Calculated properties

| crystal | symmetry | functional | area percentage of the strongest Raman peak |
|---|---|---|---|
| MgAl6O10 | Cm | r²SCAN | 6 |